Computed values

The reaction SiH2Cl* + H* → SiH2* + HCl(g) (elimination from an adsorbed fragment; the group's Cl leaves with the other site's H) at two neighbouring atoms of a step's edge (Si-SiH2Cl and Si-H) on otherwise H-saturated Si(001)(2×1) containing SB steps without rebonding (4.73 nm² cell) was studied in HSE06-D3(BJ)//r2SCAN+rVV10 (remark: not checked against measurements; a lower path may exist), where its activation barrier equals 2.91 eV. The reaction C (second layer) + Si (top layer) → C (top layer) + Si (second layer) (direct exchange between the top two layers; the two bonded atoms swap places directly, with no adatom or vacancy to help) on clean strained Si(001)-(2×1), ε∥ = +1.5% (2.44 nm² cell) was studied in r2SCAN+rVV10 (remark: not checked against measurements), where its activation barrier (from an intermediate) equals 1.52 eV, its reverse barrier equals 2.08 eV and its overall barrier (largest rise from any state to a later one) equals 1.52 eV. The reaction Ru(CO)3(tmm·H)* + H2 → RuH(CO)3* + tmm·H2 on β-Si3N4(0001) with 6.0 OH and 6.0 NH per nm², carrying the product of O-H* + Ru(tmm)(CO)3 → O-Ru(CO)3(tmm·H)* (1.50 nm² cell) was studied in HSE06-D3(BJ)//r2SCAN+rVV10 (remark: not checked against measurements; the slab has a lower form), where its activation barrier (from the adsorbed state) equals 1.22 eV, its transition-state energy (relative to the separated reactants) equals 1.13 eV, its reaction energy (from the separated reactants to the adsorbed products) equals -0.86 eV, its reaction energy (from the separated reactants to the separated products) equals 0.31 eV and its desorption energy of the gaseous product equals 1.17 eV. Within r2SCAN+rVV10, the reaction H* + H* → H2(g) (recombinative desorption) at neighbouring atoms of two dimers in one row (Si-H and Si-H) on otherwise clean Si0.5Ge0.5(001)-2×1 with its in-plane lattice constant fixed to that of Si (strain −2.0%) (2.36 nm² cell) (remark: this method missed its lab check on barriers; a higher saddle may lie on the way; one random arrangement of the alloy) is found to have an activation barrier of 2.67 eV and a reverse barrier (from the adsorbed products) of 0.82 eV. Within r2SCAN+rVV10, the reaction Mo(PhEt)2 → Mo(PhEt)* + PhEt (Mo(PhEt)2 = bis(ethylbenzene)molybdenum) on methylated amorphous SiO2 as a model for SiOCH, with 2.8 Si–CH3 nm⁻² and 1.4 OH nm⁻² (1.45 nm² cell) (remark: this method missed its lab check on barriers; a higher saddle may lie on the way; a lower path may exist; an approximate top, which may be no true saddle; one patch of a glass that a learned potential made; the saddle covers only part of the step; the saddle may be that of another motion; the slab may have a lower form) is found to have an activation barrier (from the adsorbed state) of 2.41 eV and a transition-state energy (relative to the separated reactants) of 1.51 eV. The reaction Hf(NEtMe)4 → Hf(NEtMe)3* + NEtMe* (Hf(NEtMe)4 = tetrakis(ethylmethylamido)hafnium) on unpassivated a-HfO2 slab without adsorbates (1.19 nm² cell) was studied in optB88-vdW//r2SCAN+rVV10 (remark: r2SCAN+rVV10 missed its lab check on barriers; crowded by its periodic images; one patch of a glass that a learned potential made; the adsorbed molecule has a nearly broken bond), where its activation barrier (from the adsorbed state) equals 0.35 eV. Within HSE06-D3(BJ)//r2SCAN+rVV10, the reaction O-H* + Ru(EtCp)2 → O-Ru(EtCp)* + EtCpH (Ru(EtCp)2 = bis(ethylcyclopentadienyl)ruthenium) on Cu2O(100) with 5.6 bridging OH/nm² (model of native copper oxide) (1.43 nm² cell) (remark: r2SCAN+rVV10 missed its lab check on barriers) is found to have an activation barrier (from the adsorbed state) of 2.56 eV and a transition-state energy (relative to the separated reactants) of 1.31 eV. The reaction Al(CH3)3(g) + H* → Al(CH3)2* + CH4(g) (exchange with a surface group; the molecule's C atom bonds to the surface group's H atom, and the rest of the molecule stays on the surface) at a surface N atom on H-covered GaN(000-1) surface (H on three top atoms in four, 1.05 nm² cell) was studied in rev-vdW-DF2//r2SCAN+rVV10 (remark: not checked against measurements), where its activation barrier (from the adsorbed state) equals 1.28 eV, its transition-state energy (relative to the separated reactants) equals -0.76 eV and its reverse barrier (from the adsorbed products) equals 0.99 eV.